First-principles data

We ran r2SCAN meta-GGA on orthorhombic Sc4Bi3Te (space group #65) and found that its density is 7.26 g/cm³, its energy above competing phases is 17 meV/atom, its cohesive energy is 4.12 eV/atom and its states at Fermi level is 0.32 per eV per atom.

When B1 yttrium nitride is calculated with r2SCAN meta-GGA, the density is 5.82 g/cm³, the energy above competing phases is -335 meV/atom and the cohesive energy is 6.42 eV/atom. In experiments on YN (Fm-3m), the density is 5.89 g/cm³ (X-ray density) and the cohesive energy is 1197 kJ/mol (heats of formation).

When Ti5Al2C3 (space group R-3m) is calculated with r2SCAN meta-GGA, the shear modulus is 132 GPa and the Young's modulus is 309 GPa.

When orthorhombic CaFeO(AsO4) (space group #19) is calculated with r²SCAN+U, the net magnetic moment is 0.0 μB/atom.